DFT results

[hybrid DFT (HSE06)] ordered W0.5Mo0.5Al (space group Pm, no. 6), using the WMoNi2 cell parameters (remark: doubtful): mean Fermi velocity ⟨v_F⟩ = 5.892 10⁵ m/s
[SCAN] Pt3Cd (space group Pm-3m), on the lattice of Pt3Ag (remark: doubtful): mean Fermi velocity ⟨v_F⟩ = 4.384 10⁵ m/s
[MS-PBEl] NiAs-type CrTe (remark: doubtful): mean Fermi velocity ⟨v_F⟩ = 4.119 10⁵ m/s
[r2SCAN+rVV10] hexagonal close-packed Rh, pressure: 8 GPa (remark: doubtful): mean Fermi velocity ⟨v_F⟩ = 4.123 10⁵ m/s